bare NiSi(010), in the setting Pnma, whose b is the shortest axis, I atom (bonded to Hf, and to Ni and Si of the surface) of intact adsorbed HfI4, coverage 0.89 per nm² by r2SCAN+rVV10 (remark: the thin slab distorts; the surface is metastable, as it has a lower form; partly dissociated, with a bond stretched by over 18%; at best metastable, as a reacted form is lower) → iodine–hafnium bond length 3.26 angstrom, interatomic distance of the I-Ni bond (adsorbate to substrate) 2.75 angstrom, interatomic distance of the I-Si bond (adsorbate to substrate) 2.76 angstrom, height h above the top non-H atom of the adsorbate-free slab 2.5 angstrom
Ni at the Σ3(111)[11̄0] coherent twin boundary in fcc Al, occupying Al lattice sites, 2.89 solutes per nm² by PBEsol + Landauer transport (remark: the same calculation in r2SCAN missed its lab check on pure metals' clean boundaries; the solute hardly binds there; the solute's site lies off the boundary plane; may not be converged) → segregation-induced change in GB specific resistance 0.077 fΩ m², specific resistance 0.209 fΩ m², mean electron reflection probability 23.5 %, specific Landauer conductance (per unit area) 1.126 ×10¹⁵ S/m²
Al₃Zr (zirconium trialuminide) (I4/mmm), isolated [100] nanowire with a diameter of 1.15 nm, made, Strukturbericht D0₂₃, 24 atoms per translational repeat, stoichiometry Al₁₈Zr₆, at 300 K, longitudinal current by PBEsol + non-self-consistent spin-orbit coupling on rescaled r2SCAN geometries (remark: not checked against measurements; functionals differ widely on its moments) → ballistic conductance at E − EF = -0.2 eV 3.89 G₀, ballistic conductance at E − EF = -0.1 eV 2.75 G₀, ballistic conductance at E − EF = +0.1 eV 3.80 G₀, ballistic conductance at E − EF = +0.2 eV 4.78 G₀
amorphous SiO₂ surface carrying 4.1 × 10¹⁴ OH/cm², those unreacted O-H bonds that were held in place (2 per cell) around the step O-H* + O-SiMe2(NMe2)* → (O)2SiMe2* + HNMe2 (earlier: SiMe2(NMe2)2 binds at O-H and loses NMe2 as HNMe2), slab model with a cell area of 1.5 nm² by finite-field PBEsol (remark: not checked against measurements; one small patch, and a learned potential made the glass; the product may have lower forms; each bond is taken as a local mode) → total IR int. of their str. modes (after step, out-of-plane E-field) 35 km/mol
unmodified ZrN (100) surface, ordered monolayer of the thiol C6H6S (R-SH → RS* + ½ H2, R = phenyl) by optB88-vdW on rev-vdW-DF2 geometries (remark: this kind of calculation missed its lab check) → molecular areal density of lowest energy per molecule (candidates 3.18, 3.82 and 4.77) 3.18 molecules/nm²
H interstitial near the interface between HfO₂ and In-terminated InP(001), 1.3 Å into the InP from interface 2, the lower cation-terminated (001) face of InP against HfO2, bonded to 1 O at charge +1, bonded to 1 Hf + 1 In at charge -1 by HSE06 (remark: one site in one model) → total spin magnetisation in charge state 0 1 Bohr magnetons, shortest bond distance from the H atom, to a neighbouring P, charge state 0 1.517 angstrom, q_IAO(H), charge state 0 -0.08 e, largest atomic Hirshfeld spin population, on In, charge state 0 0.25 Bohr magnetons
RhCp(CO)2 adsorbed on Rh(211) precovered with 1.7 (Cp) per nm², periodic surface cell of 1.78 square nanometres by rev-vdW-DF2 (remark: the layer rearranges into a higher form than its reference, and a lower one may exist; an adsorbate's ring lies on the surface, and has nearly left its metal; the search may have missed a lower arrangement of the layer) → shortest Rh_ads–Rh_surf distance 2.62 angstrom, shortest C–Rh bond length between adsorbate and surface 1.99 angstrom, longest rhodium-carbon bond length in the adsorbate 2.38 angstrom, adsorbate Rh–H bond length 1.90 angstrom, adsorbate C–H bond length 1.15 angstrom, maximum C-C bond length within the adsorbate 1.49 angstrom
AlN(0001), with NH2 on three in four of the top Al atoms and NH3 on the rest, one impact of a neutral 50 eV Ar atom, incident along the normal, on a line that passes 0.88 Å from H 0.5 Å above the top and 0.77 Å from H 0.3 Å above the top, slab at 0 K by r2SCAN+rVV10 on r2SCAN geometries (remark: not checked against measurements; a longer run might end differently; one trajectory, not a mean) → residual energy change ΔE (relaxed slab and departed species at rest minus unperturbed slab and free projectile) 7.51 eV
VAl₃ (vanadium trialuminide) (I4/mmm), D0₂₂, ideal shear in the (001)[110] system, relaxed (other stresses zero) by r2SCAN (remark: not checked against measurements; run without spin, though a magnetic state lies lower at the highest stress; in r2SCAN an instability sets in before the peak) → engineering shear strain γm corresponding to the stress maximum 24.5 %
SiH₂I₂ adsorbate on RuSi(110) in the CsCl structure, terminated by both Ru and Si, carrying 12.3 preadsorbed O per nm², periodic surface cell of 0.97 square nanometres by rev-vdW-DF2 (remark: the surface itself rearranges; the layer rearranges into a lower form than its reference; it may split as it lands; the search may have missed a lower arrangement of the layer; may include a further rebuilding of the surface) → Bader charge on the adsorbate (net) 0.05 e, Δφ on adsorption -0.15 eV, harmonic ν_max of the adsorbate 2190 1/cm
monoclinic gallium oxide, Fe dopant on a Ga site paired with a Ge dopant on a Ga site, charge +1, spin 5/2, on the Ga site with 4 O at a mean 1.84 Å and the Ga site with 6 O at a mean 2.00 Å, about C1 symmetry, nucleus: O with 3 Ga at 1.87 to 2.09 Å and 1 Fe at 2.05 Å, 2.05 Å from the atom with the most spin by r2SCAN on HSE06 geometries → nuclear quadrupole coupling constant of ¹⁷O -2.52 MHz, net spin within the atom's Voronoi cell 0.098 electrons
subsurface B interstitial in CoSi₂(110) (Co/Si termination), B: 1.2 at./nm², strongest-binding site ≤ 2.15 Å deep by RPBE on rescaled rev-vdW-DF2 geometries (remark: the same calculation in rev-vdW-DF2 missed its lab check on pure metals; a host atom moved far off its site) → B absorption energy E_abs referenced to gas-phase BH₃ − 3/2 H₂ (negative values are exothermic) 0.07 eV, energy relative to the B adatom 0.10 eV
Ta2Si (I4/mcm), free-standing 1.16 nm thick (110) film, 11 atomic layers, both faces Ta-terminated and cut 0.75 Å above the next Si layer, 300 K, current along [001] by PBEsol + non-self-consistent spin-orbit coupling on rescaled r2SCAN geometries (remark: not checked against measurements) → ballistic conductance normalised to width 8.74 G₀/nm, specific ballistic conductance Gb/A 0.584 ×10¹⁵ S/m², ratio of ballistic conductance per cross-sectional area to that of the bulk 1.80, CRTA conductivity divided by the bulk value at identical τ 1.35
gas-phase dissociation SiF2(SMe)⁺ → SiF2 + SMe⁺ (rearranged) by ωB97M-V//ωB97X-D3(BJ) (remark: not checked against measurements) → ΔE of dissociation at 0 K 1.88 eV
monoclinic HfO2 (P21/c), C on O's site next to Y on Hf's site, charge +2, spin 1/2, on the O site with 3 Hf at a mean 2.08 Å, about C1 symmetry, nucleus: Hf with 6 O at 2.06 to 2.22 Å and 1 C at 2.30 Å, 2.3 Å from the atom with the most spin by HSE06 (remark: the isotropic part lacks core polarization) → ¹⁷⁷Hf Fermi contact hyperfine interaction 39.6 MHz, axial part (A∥ − A_iso)/2 of the ¹⁷⁷Hf hyperfine tensor 11.7 MHz
reaction Ti(CH3)2Cp2(g) + 1/2 Si2H6(g) → TiSi(s) + 16/7 CpH(g) + 3/2 H2(g) + 4/7 CH4(g) by RPBE//rev-vdW-DF2 (remark: this method missed its lab check, putting depositions too far uphill) → reaction energy (electronic) -0.02 eV, ΔG_rxn (200 °C, each gas at 1 bar) -1.92 eV, ΔG_rxn (300 °C, each gas at 1 bar) -2.29 eV, ΔG_rxn (400 °C, each gas at 1 bar) -2.65 eV
clean (110) surface of tungsten, surface W atom (bonded to 10 W, and to C of the adsorbate; level with the adsorbate-free surface's top heavy atom; one of 3 alike) beside the adsorbed product of the step AlMe* → Al* + Me* (earlier: AlMe3 monomer dissociates at its bond to Me, then the fragment gives Me to the face), surface coverage 0.88 nm⁻² by PBEsol ΔSCF on r2SCAN+rVV10 geometries (remark: its lab check passed, but had no case like this; the product may have lower forms) → W 4f7/2 core-level binding energy (CLBE, Fermi-level reference, aligned to one measured peak) 31.20 eV, W 4f7/2 core-level shift with respect to the substrate line -0.19 eV
clean GaN(101̄0) slab, F atom (bonded to Si; one of 2 alike) of intact adsorbed SiF4, surface coverage 1.01 nm⁻² by r2SCAN+rVV10 (remark: partly dissociated, with a bond stretched by over 18%) → fluorine–silicon bond length 1.57 angstrom, height h above the top non-H atom of the adsorbate-free slab 2.5 angstrom
diamond cubic Si (Fd-3m), interstitial Cu, neutral, 1 unpaired electron by HSE06 (partly with r2SCAN force constants) + T-matrix (remark: not checked against measurements; leaves out scattering by the defect's spin or reorientation) → frequency of the lowest phonon-scattering resonance, sharp or broad, determined from scattering phase shifts 2.1 THz
zircon-type ZrSiO₄, Zr-site vacancy, charge -1, spin 1/2, about C1 symmetry, nucleus: Zr with 8 O at 2.11 to 2.29 Å, 4.22 Å from the atom with the most spin by HSE06 (remark: this charge is never the stable one; the state is in doubt; the isotropic part lacks core polarization) → ⁹¹Zr anisotropic hyperfine coupling constant b (A∥ = a + 2b) -0.13 MHz
a-InZnO (In:Zn = 1:1), O atom (bonded to 3 In and 1 Zn; 3.43 Å from the defect) at interstitial H (charge +1; as a hydroxyl; nearest metals In at 2.4 Å, Zn at 2.4 Å, In at 2.7 Å, Zn at 2.7 Å and In at 2.7 Å) by LAK on r2SCAN geometries (remark: such values missed their lab check; a learned potential made the glass; the sign means little, as η is near 1) → NQCC C_Q for ¹⁷O -1.44 MHz
germanium (space group Fd-3m) substitutionally doped with zinc to 6.8×10²⁰ atoms/cm³ (1.56 atomic percent), periodic neutral impurities, r2SCAN lattice of the undoped host, spin-orbit coupling neglected, conduction band minimum taken at the L point by TASK on r2SCAN geometries (remark: not checked against measurements) → ΔE on doping of the lowest split VBM level -0.885 eV, VBM spectral weight (lowest split component) 8 %, energy shift upon doping of the second-lowest component of the split valence band maximum 0.219 eV, share of the valence-band-edge spectral weight in the second-lowest split level 91 %
GaAs (gallium arsenide), Ga antisite on the As site paired with an O dopant on an As site, charge -1, Cs symmetry, further mode above the host's phonon bands: the only one, largest on a Ga with 4 Ga as neighbours by r2SCAN → mode frequency (harmonic) 305 1/cm
bare TiO₂ anatase (101) surface, Cl atom (bonded to Al, and to Ti of the surface) of intact adsorbed AlMe2Cl, surface coverage 0.86 nm⁻² by r2SCAN ΔSCF on r2SCAN+rVV10 geometries (remark: not checked against measurements) → core-level Cl 2p3/2 binding-energy shift relative to Cl bonded to Al in gaseous AlMe2Cl -1.35 eV, initial-state part of the Cl 2p3/2 shift (relative to Cl bonded to Al in gaseous AlMe2Cl) 0.28 eV, final-state (screening) part of the Cl 2p3/2 shift (relative to Cl bonded to Al in gaseous AlMe2Cl) -1.63 eV
[Sn(C₂H₃N₃)₂(H₂O)₃]²⁺ in aqueous solution, roughly square pyramidal, singlet, ligand bound by 2 ring N, protonated at ring N ×2; ligand, in any protonation state: 1,2,4-triazole by B3LYP-D4/C-PCM with no outer waters → shortest bond length from Sn to the ligand's ring N 2.331 Å, longest bond length from Sn to the ligand's ring N 2.403 Å, shortest Sn–OH2 bond length 2.461 angstrom, longest Sn–OH2 bond length 2.776 angstrom
beta-silicon nitride, Os dopant on a Si site, charge -1, spin 1/2, about Cs symmetry, nucleus: Si with 4 N at 1.68 to 1.76 Å, 2.97 Å from the atom with the most spin, mean of 2 alike by r2SCAN on HSE06 geometries → net spin within the atom's Voronoi cell 0.010 electrons
amorphous InGaZnO₄ cooled from the melt at 3 K/ps, Ga atom (bonded to 5 O; 3.37 Å from the defect) at an O vacancy with one H 2.2 Å away (charge -1; as H on metal; the missing O was bonded to 1 In, 1 Ga and 2 Zn; the metals nearest to the vacant site are Ga at 1.7 Å, Zn at 1.8 Å, Zn at 2.3 Å, In at 2.4 Å and Zn at 2.9 Å) by HSE06 on r2SCAN geometries (remark: such values missed their lab check; a learned potential made the glass; metals trap two of the electrons, and in HSE06 such forms are almost never as stable as charge +1) → C_Q(⁷¹Ga) -5.4 MHz
thermal ALD of Mo on Mo(111) using MoO₂(acac)2 followed by NH₃, doses: 10 Pa for 2 s then 100 Pa for 10 s, with 5 s purges, acac: acetylacetonate by a mean-field microkinetic model on r2SCAN+rVV10//rev-vdW-DF2 (worse than guessing on published processes) (remark: this model missed its lab check; the precursor already loosens a ligand as it lands; the model has no sink for the precursor's carbon, so any that stays limits growth; saturation is unsure, as dense layers rebuild the surface; no growth of Mo, with solid C favoured; that may be false, as this functional puts deposition too far uphill) → net Mo GPC at 100 °C 0.00 atoms/nm², net Mo GPC at 200 °C 0.00 atoms/nm², net Mo GPC at 300 °C 0.011 atoms/nm²
Pd₂Al₃ (P3̄m1), self-supporting film (orientation (112̄0), thickness 0.21 nm), number of atomic layers N = 1 by PBEsol on rescaled r2SCAN geometries → density of states at the Fermi level 0.646 states/(eV atom)
gaseous SnEt, name: ethyltin by binary-encounter-Bethe (BEB) theory on G0W0 levels//ωB97X-D3(BJ) (remark: not checked against measurements) → electron impact energy at maximum σ_ion 56 eV
a-InGaO (In:Ga = 3:1), O atom (of those within 4 Å) whose 1s level changes most at interstitial H (charge -1) by r2SCAN ΔSCF (remark: not checked against measurements; a learned potential made the glass; some sites may ionize in a larger cell; some sites aren't minima in HSE06; some sites include a lasting rearrangement of the glass; most sites probably have a lower form) → 1σ of the O 1s CLS (N = 34 sites) 0.39 eV
(111) face of bare gold, ordered monolayer of the phosphonic acid C2H7O3P (R-PO(OH)2 → RPO3H* + ½ H2, R = ethyl), coverage 3.92 molecules nm⁻², 2 per surface cell by rev-vdW-DF2 (remark: this kind of calculation missed its lab check; such changes were mostly too negative; without the herringbone reconstruction) → work function shift ΔΦ on coating -0.75 eV